DFT results

When a (0 1 0) slab of Pt3Se2Te4 [Cm] (7.9 Å thick film) is calculated with SevenNet-l3i5 (machine-learned potential), the surface energy γ is 0.57 J/m^2.

When a neutral S vacancy in KBiS2 [R-3m] (28-atom cell, from the pure elements) is calculated with GGA-PBEsol, the ΔEf is 2.19 eV.

We ran PET-MAD-S 1.6 (machine-learned potential) on Al2Ga2InAs5 [Cm] (remark: without LO-TO splitting) and found that its highest optical phonon frequency at Γ is 359 cm^-1.

When an isolated sheet of PbSrBr2I2 [C2/m] (1L nanosheet) is calculated with PBE+D3(BJ), the calculated bandgap is 2.85 eV.

We ran r²SCAN on ZrHf2CN2 [P3m1] and found that its electronic density of states near the Fermi level (within about 0.4 eV) is 0.267 states/eV per atom.

When Se replacing As in ordered AlAs0.5Sb0.5 [Pmn21] (1/8 substitution) is calculated with LDA, the calculated largest spacing between adjacent energy levels near the Fermi level is 0.766 eV and the calculated HOMO-LUMO energy gap ΔEHL is 0.000 eV.

When Sb substituting for Se in Mg2Zn2S3Se [P3m1] (under +1.6% of biaxial strain in the (0001) plane (on the ordered crystal's own axes), 1 in 4) is calculated with HSE (remark: doubtful), the calculated largest spacing between adjacent energy levels near the Fermi level is 1.762 eV, the M_tot per cell is 0.000 μ_B and the largest on-site spin moment is 0.000 μ_B.

We ran LDA on an isolated sheet of ordered Zr0.5Ti0.5Se2 [P2/m] (1L nanosheet) (remark: doubtful) and found that its work function is 5.43 eV.

When F substituting for O in calcite CaCO3 [R-3c] (1 in 24) is calculated with r²SCAN, the M_tot per cell is 1 μ_B and the largest on-site spin moment is 0.274 μ_B.

When N replacing O (site 2 of 5) in VTaO5 [P21/m] (doped with 10% nitrogen) is calculated with r²SCAN, the M_tot per cell is 1 μ_B.

When a (11-20) slab of ordered InP0.5Sb0.5 [P3m1] (8.7 Å thick film) is calculated with r²SCAN, the ionization energy is 5.15 eV.

When a (1 0 0) slab of Cu2ThSi2 [I4/mmm] (8.2 Å thick film) is calculated with WC (remark: doubtful: it includes the strain energy of another functional's geometry), the surface energy γ is 1.81 J/m^2.